DFT results

a-InGaZnO (In:Ga:Zn = 2:1:2), In atom (bonded to 5 O at 2.05 to 2.39 Å), defect-free, quenched sample 6 by HSE06 on r²SCAN geometries (remark: such values missed their lab check, which had only other elements; a learned potential made the glass) → ¹¹⁵In nuclear quadrupole coupling constant (C_Q) 271 MHz
amorphous In-Zn oxide (In:Zn = 2:1), In atom (bonded to 5 O at 2.10 to 2.23 Å), defect-free, quenched sample 8 by r2SCAN (remark: such values missed their lab check, which had only other elements; a learned potential made the glass) → ¹¹⁵In nuclear quadrupole coupling constant (C_Q) 280 MHz, electric-field-gradient (EFG) asymmetry η 0.35
amorphous In-Zn oxide (In:Zn = 5:1), In atom (neighbours O at 2.13, 2.20, 2.23, 2.23, 2.28 and 2.39 Å; nearest metal Zn at 2.87 Å; 2.4 Å from the defect) at an O vacancy (charge +2; the missing O was bonded to 4 In; nearest metals In at 1.8 Å, In at 2.4 Å, In at 2.9 Å, In at 3.0 Å and Zn at 3.2 Å) by r2SCAN (remark: such values missed their lab check, which had only other elements; a learned potential made the glass) → ¹¹⁵In nuclear quadrupole coupling constant (C_Q) -222 MHz, electric-field-gradient (EFG) asymmetry η 0.44
amorphous oxide of In and Ga in the atomic ratio 3:1, In atom (bonded to 6 O; 3.57 Å from the defect) at an O vacancy holding two H (charge 0; as two H on metals; the missing O was bonded to 3 In and 1 Ga; nearest metals In at 2.1 Å, Ga at 2.2 Å, In at 2.3 Å, In at 2.4 Å and In at 3.3 Å) by LAK on r²SCAN geometries (remark: such values missed their lab check, which had only other elements; a learned potential made the glass) → ¹¹⁵In nuclear quadrupole coupling constant (C_Q) 140 MHz